DFT results

* Ta5CN4 (#166), (10-14)-oriented surface: DFT (r2SCAN) E_vac − EF 4.65 eV
* Zr2WOs3 (#166): DFT (r2SCAN) calculated band gap 0.00 eV
* Ba3CuV4(PO4)8 (#1): r²SCAN+U (remark: the magnetic order is undecided) maximum local magnetic moment 0.82 μ_B, volume magnetization μ0M 0.05 T, min(E_non-FM) − EFM -5 meV per magnetic atom
* Ta8InTe (P42/m): r²SCAN+rVV10 elongation of the Wulff shape 1.04, flatness of the equilibrium crystal habit 1, weighted surface energy of the Wulff shape 2.45 J/m^2, formation energy of a 5 nm nanoparticle 0.315 eV atom⁻¹, Wulff crystal sphericity 0.97